Simulation summary

According to TASK, an O-vacancy center near the dielectric/semiconductor interface of HfO₂/SiO₂/s-Si₀.₇₅Ge₀.₂₅(001) (strained to Si) (0.1 Å into the amorphous SiO2 from interface 1, the upper (001) face of Si0.75Ge0.25 against SiO2, at a site bonded to 2 Si) (remark: one site in one model; one charge is only metastable; the same calculation in HSE06 missed its lab check) has a transition level above valence band of Si0.75Ge0.25 (0/-1) of 3.09 eV, a transition level above valence band of Si0.75Ge0.25 (0/-2) of 2.11 eV and a transition level above valence band of Si0.75Ge0.25 (-1/-2) of 1.12 eV.